PBEsol + dilute-defect thermodynamics gives Ru2Si (No. 62) (0.2 atomic percent excess ruthenium) (remark: the same calculation in r2SCAN missed its lab check on diffusion in compounds; a lower path may exist) an E_a = E_f + E_m for diffusion along [100] mediated by Ru antisite-vacancy pairs at 300 °C, effective value of 5.44 eV, an E_a = E_f + E_m for diffusion along [100] mediated by Si antisite-vacancy pairs at 300 °C, effective value of 5.46 eV, an effective diffusion activation energy parallel to a at 300 °C, divacancy mechanism, including formation and migration terms of 5.47 eV, an E_a,eff(Ru_i, ∥a, 300 °C), formation plus migration of 4.72 eV and an E_a,eff(Si_i, ∥a, 300 °C), formation plus migration of 4.81 eV.